Formula, Symmetry, Functional, Compression modulus [GPa]
Sc3AlO6, Ia-3, r²SCAN, 190